Calculated properties

Task: estimate the r2SCAN+rVV10 result for the 3-cation-layer unsupported (011) slab of polar Pmn2_1 HfO2 (indexed on a 3.4 × 5.1 × 3.8 Å cell, bare, faces named by its polarization as cut) (remark: not checked against measurements).
Answer: energy of the parent bulk crystal relative to the bulk monoclinic (P21/c) phase 109.9 meV per cation

Task: estimate the r2SCAN on r2SCAN+rVV10 geometries result for a free-standing (101) film of 8 cation layers cut from polar orthorhombic (Pca21) ZrO2 (polar axis c, with 3 HCl taken up on each face per 37 Å² cell) (remark: not checked against measurements).
Answer: energy of the parent bulk crystal relative to the bulk monoclinic (P21/c) phase 50.0 meV per cation